Simulation summary

the fourth intermediate in the aqueous cleavage of the Si-N bond of Si(NH2)F2-NHSiH3 (a cluster model of silicon nitride) by HF2⁻ with NH4⁺ (3 further explicit waters, etchant at 1 mol/L, its parts already together, associative path; at this point: adduct) was studied in ωB97M-V/SMD//B3LYP-D4, where its Wiberg bond index of the Si–N bond to the leaving group equals 0.47, its IAO charge on the central Si atom equals 1.91 e, its charge of the departing N atom in the intrinsic atomic orbital basis equals -0.94 e and its Si-O Wiberg bond order (new bond) equals 0.57.
Within ωB97M-V/SMD//B3LYP-D4, the earliest intermediate in F⁻ cleavage of Si–N in the SiCN model cluster SiF₃–N(CH₃)SiH₃ (aqueous) (3 further explicit waters, etchant at 1 mol/L, associative path; at this point: adduct) is found to have a Wiberg bond index of the Si–N bond to the leaving group of 0.74, an IAO charge on the central Si atom of 1.99 e and a charge of the departing N atom in the intrinsic atomic orbital basis of -1.03 e.
Within ωB97M-V/SMD//B3LYP-D4, the second intermediate in the aqueous cleavage of the Si-N bond of SiF3-N(SiH3)2 (a cluster model of silicon nitride) by water (no further explicit waters, etchant at 1 mol/L, associative path; at this point: adduct) is found to have a Wiberg bond index of the Si–N bond to the leaving group of 0.41, an IAO charge on the central Si atom of 2.01 e, a charge of the departing N atom in the intrinsic atomic orbital basis of -1.10 e and a Si-O Wiberg bond order (new bond) of 0.73.
aqueous-phase Si(SiH₃)₃-NHSiH₃ (before any attack on the bond shown by the dash) was studied in ωB97M-V/SMD//B3LYP-D4, where its Wiberg bond index of the Si–N bond to the leaving group equals 0.82, its IAO charge on the central Si atom equals 0.42 e, its charge of the departing N atom in the intrinsic atomic orbital basis equals -1.16 e, its HOMO energy equals -8.790 eV and its lowest unoccupied MO energy (orbital may be spatially diffuse) equals 0.885 eV.
the first Si-N cleavage intermediate (silicon nitride cluster model Si(NH₂)₂(OH)-NHSiH₃, etching species HF₂⁻, aqueous) (4 further explicit waters, etchant at 1 mol/L, associative path; at this point: adduct) was studied in ωB97M-V/SMD//B3LYP-D4, where its Wiberg bond index of the Si–N bond to the leaving group equals 0.75, its IAO charge on the central Si atom equals 1.81 e, its charge of the departing N atom in the intrinsic atomic orbital basis equals -1.19 e and its Si-F Wiberg bond order (new bond) equals 0.47.
the fourth intermediate in the aqueous cleavage of the Si-N bond of Si(NH2)2(OH)-N(SiH3)2 (a cluster model of silicon nitride) by HF with H3PO4 (3 further explicit waters, etchant at 1 mol/L, its parts already together, associative path; at this point: adduct) was studied in ωB97M-V/SMD//B3LYP-D4, where its Wiberg bond index of the Si–N bond to the leaving group equals 0.70, its IAO charge on the central Si atom equals 1.85 e, its charge of the departing N atom in the intrinsic atomic orbital basis equals -1.35 e and its Si-F Wiberg bond order (new bond) equals 0.59.
the second transition state in the aqueous cleavage of the Si-N bond of Si(NH₂)₃-NH₂ (a cluster model of silicon nitride) by acid hydrolysis with H₃O⁺ (2 further explicit waters, etchant at 1 mol/L, associative path; at this point: 3 H transfers) was studied in ωB97M-V/SMD//B3LYP-D4, where its Wiberg bond index of the Si–N bond to the leaving group equals 0.66, its IAO charge on the central Si atom equals 1.72 e and its charge of the departing N atom in the intrinsic atomic orbital basis equals -0.98 e.
Within ωB97M-V/SMD//B3LYP-D4, the first Si-N cleavage intermediate (silicon nitride cluster model Si(NH₂)₂F-N(SiH₃)₂, etching species H₂PO₄⁻, aqueous) (3 further explicit waters, etchant at 1 mol/L, associative path; at this point: adduct) is found to have a Wiberg bond index of the Si–N bond to the leaving group of 0.73, an IAO charge on the central Si atom of 1.81 e, a charge of the departing N atom in the intrinsic atomic orbital basis of -1.32 e and a Si-O Wiberg bond order (new bond) of 0.51.
the earliest transition state on the aqueous HF₂⁻ + NH₄⁺ reaction path that cleaves the Si-N bond of the silicon nitride cluster Si(NH₂)(OH)₂-NHSiH₃ (3 further explicit waters, etchant at 1 mol/L, its parts already together, associative path; at this point: Si-F forms) was studied in ωB97M-V/SMD//B3LYP-D4, where its Wiberg bond index of the Si–N bond to the leaving group equals 0.80, its IAO charge on the central Si atom equals 1.87 e, its charge of the departing N atom in the intrinsic atomic orbital basis equals -1.20 e and its Wiberg bond index of the forming Si–F bond equals 0.08.
the fifth transition state in the aqueous cleavage of the Si-N bond of Si(NH2)(OH)2-NHSiH3 (a cluster model of silicon nitride) by HF with H3PO4 (3 further explicit waters, etchant at 1 mol/L, its parts already together, associative path; at this point: Si-O breaks) was studied in ωB97M-V/SMD//B3LYP-D4, where its Wiberg bond index of the Si–N bond to the leaving group equals 0.47, its IAO charge on the central Si atom equals 1.90 e and its charge of the departing N atom in the intrinsic atomic orbital basis equals -0.94 e.
the fourth transition state in the aqueous cleavage of the Si-N bond of Si(OSiH3)(NH2)2-NHSiH3 (a cluster model of silicon oxynitride) by water (helped by NH3) (3 further explicit waters, etchant at 1 mol/L, associative path; at this point: H transfer) was studied in ωB97M-V/SMD//B3LYP-D4, where its Wiberg bond index of the Si–N bond to the leaving group equals 0.51, its IAO charge on the central Si atom equals 1.77 e and its charge of the departing N atom in the intrinsic atomic orbital basis equals -1.03 e.
the second intermediate in the aqueous cleavage of the Si-N bond of Si(OSiH3)(NH2)2-NHSiH3 (a cluster model of silicon oxynitride) by HF with H3PO4 (3 further explicit waters, etchant at 1 mol/L, its parts already together, associative path; at this point: adduct) was studied in ωB97M-V/SMD//B3LYP-D4, where its Wiberg bond index of the Si–N bond to the leaving group equals 0.83, its IAO charge on the central Si atom equals 1.83 e, its charge of the departing N atom in the intrinsic atomic orbital basis equals -1.17 e and its Si-F Wiberg bond order (new bond) equals 0.49.
Within ωB97M-V/SMD//B3LYP-D4, the third transition state in the aqueous cleavage of the Si-N bond of Si(NHSiH3)2(OH)-NHSiH3 (a cluster model of silicon nitride) by F⁻ with NH4⁺ (3 further explicit waters, etchant at 1 mol/L, its parts already together, associative path; at this point: Si-N breaks) is found to have a Wiberg bond index of the Si–N bond to the leaving group of 0.15, an IAO charge on the central Si atom of 1.84 e and a charge of the departing N atom in the intrinsic atomic orbital basis of -0.99 e.
the third saddle point on the path by which the HF₂⁻ anion cleaves the Si–N bond of the silicon nitride model compound SiF₃-NHSi(NH₂)₃ in water (3 further explicit waters, etchant at 1 mol/L, associative path; at this point: H transfer) was studied in ωB97M-V/SMD//B3LYP-D4, where its Wiberg bond index of the Si–N bond to the leaving group equals 0.46, its IAO charge on the central Si atom equals 1.98 e and its charge of the departing N atom in the intrinsic atomic orbital basis equals -1.03 e.
Within ωB97M-V/SMD//B3LYP-D4, the third transition state in the aqueous cleavage of the Si-N bond of Si(OH)F2-NHSiH3 (a cluster model of silicon nitride) by HO2⁻ (keeping its O-O bond) (3 further explicit waters, etchant at 1 mol/L, associative path; at this point: H transfer) is found to have a Wiberg bond index of the Si–N bond to the leaving group of 0.37, an IAO charge on the central Si atom of 1.92 e and a charge of the departing N atom in the intrinsic atomic orbital basis of -0.94 e.
the earliest transition state on the aqueous OH⁻ + N(CH₃)₄⁺ reaction path that cleaves the Si-N bond of the silicon nitride cluster Si(NHSiH₃)F₂-NHSiH₃ (3 further explicit waters, etchant at 1 mol/L, its parts already together, associative path; at this point: Si-O forms and H transfer) was studied in ωB97M-V/SMD//B3LYP-D4 (remark: the vibrations don't confirm a saddle), where its Wiberg bond index of the Si–N bond to the leaving group equals 0.83, its IAO charge on the central Si atom equals 1.94 e, its charge of the departing N atom in the intrinsic atomic orbital basis equals -1.22 e and its Wiberg bond index of the forming Si–O bond equals 0.04.
Within ωB97M-V/SMD//B3LYP-D4, the fourth transition state in the aqueous cleavage of the Si-N bond of Si(NH2)2(OH)-N(SiH3)2 (a cluster model of silicon nitride) by F⁻ with NH4⁺ (3 further explicit waters, etchant at 1 mol/L, its parts already together, associative path; at this point: 2 H transfers) is found to have a Wiberg bond index of the Si–N bond to the leaving group of 0.40, an IAO charge on the central Si atom of 1.79 e and a charge of the departing N atom in the intrinsic atomic orbital basis of -1.11 e.
the third transition state in the aqueous cleavage of the Si-N bond of SiH(OH)2-NHSiH3 (a cluster model of silicon nitride) by HF2⁻ with NH4⁺ (3 further explicit waters, etchant at 1 mol/L, its parts already together, associative path; at this point: Si-N breaks) was studied in ωB97M-V/SMD//B3LYP-D4, where its Wiberg bond index of the Si–N bond to the leaving group equals 0.20, its IAO charge on the central Si atom equals 1.67 e and its charge of the departing N atom in the intrinsic atomic orbital basis equals -0.98 e.
the first transition state in the aqueous cleavage of the Si-N bond of SiH(OH)2-NHSiH3 (a cluster model of silicon nitride) by HF with HCl (3 further explicit waters, etchant at 1 mol/L, its parts already together, associative path; at this point: Si-F forms and H transfer) was studied in ωB97M-V/SMD//B3LYP-D4, where its Wiberg bond index of the Si–N bond to the leaving group equals 0.48, its IAO charge on the central Si atom equals 1.63 e, its charge of the departing N atom in the intrinsic atomic orbital basis equals -0.95 e and its Wiberg bond index of the forming Si–F bond equals 0.16.
Within ωB97M-V/SMD//B3LYP-D4, the second transition state in the aqueous cleavage of the Si-N bond of SiH3-NHSiH3 (a cluster model of hydrogen-rich nitride or polysilazane) by H3PO4 (3 further explicit waters, etchant at 1 mol/L, associative path; at this point: Si-N breaks) is found to have a Wiberg bond index of the Si–N bond to the leaving group of 0.07, an IAO charge on the central Si atom of 0.99 e and a charge of the departing N atom in the intrinsic atomic orbital basis of -1.02 e.
the second saddle point on the path by which water, aided by NH₃, cleaves the Si–N bond of the silicon nitride model compound Si(NH₂)F₂-NHSiH₃ in aqueous solution (3 further explicit waters, etchant at 1 mol/L, associative path; at this point: H transfer) was studied in ωB97M-V/SMD//B3LYP-D4, where its Wiberg bond index of the Si–N bond to the leaving group equals 0.78, its IAO charge on the central Si atom equals 1.89 e and its charge of the departing N atom in the intrinsic atomic orbital basis equals -1.19 e.
the second transition state in the aqueous cleavage of the Si-N bond of Si(OH)3-NHSi(OH)3 (a cluster model of silicon nitride) by HF with H3PO4 (3 further explicit waters, etchant at 1 mol/L, its parts already together, associative path; at this point: Si-N breaks) was studied in ωB97M-V/SMD//B3LYP-D4, where its Wiberg bond index of the Si–N bond to the leaving group equals 0.22, its IAO charge on the central Si atom equals 1.95 e and its charge of the departing N atom in the intrinsic atomic orbital basis equals -1.01 e.
Within ωB97M-V/SMD//B3LYP-D4, the transition state of the second step of aqueous silicon–nitrogen bond cleavage by HF₂⁻ in the silicon nitride model compound SiF₃–N(SiH₃)₂ (6 further explicit waters, etchant at 1 mol/L, associative path; at this point: Si-F forms and H transfer) is found to have a Wiberg bond index of the Si–N bond to the leaving group of 0.68, an IAO charge on the central Si atom of 1.96 e, a charge of the departing N atom in the intrinsic atomic orbital basis of -1.35 e and a Wiberg bond index of the forming Si–F bond of 0.12.
the second intermediate in the aqueous cleavage of the Si-N bond of Si(NH2)2(OH)-NHSiH3 (a cluster model of silicon nitride) by acid hydrolysis with H3O⁺ (2 further explicit waters, etchant at 1 mol/L, associative path; at this point: adduct) was studied in ωB97M-V/SMD//B3LYP-D4, where its Wiberg bond index of the Si–N bond to the leaving group equals 0.71, its IAO charge on the central Si atom equals 1.80 e and its charge of the departing N atom in the intrinsic atomic orbital basis equals -1.18 e.